DFT results

mBEEF predicts that scandium niobate (ScNbO₄) (No. 88) (remark: doubtful: it includes the strain energy of another functional's geometry) has an energy relative to the P2/c structure of 26.62 meV/atom.